DFT results

* orthorhombic Cd3Hg2SeTe4 (Imm2): PBEsol (remark: without LO-TO splitting) highest-frequency Γ mode without LO–TO splitting 167 cm^-1
* trigonal BaLaPd2Sb2 (P-3m1): PBEsol (remark: without LO-TO splitting) highest-frequency Γ mode without LO–TO splitting 191 cm^-1
* monoclinic La6NO5 (C2/m): MACE-MPA-0 (machine-learned potential) (remark: without LO-TO splitting) highest-frequency Γ mode without LO–TO splitting 320 cm^-1
* Cs2NaTiCl6 (Fm-3m): PET-OMat-S (machine-learned potential) (remark: without LO-TO splitting) highest-frequency Γ mode without LO–TO splitting 277 cm^-1
* rhombohedral BaSrPtSi (R3m): PBEsol (remark: without LO-TO splitting) highest-frequency Γ mode without LO–TO splitting 287 cm^-1
* tetragonal MnRu5Ga4 (P4/mmm): PET-OMat-S (machine-learned potential) (remark: without LO-TO splitting) highest-frequency Γ mode without LO–TO splitting 274 cm^-1
* rhombohedral Ir4Ni (R-3m): PBEsol (remark: without LO-TO splitting) highest-frequency Γ mode without LO–TO splitting 264 cm^-1
* Nb3VGa2C2 (P3m1): PBEsol (remark: without LO-TO splitting) highest-frequency Γ mode without LO–TO splitting 670 cm^-1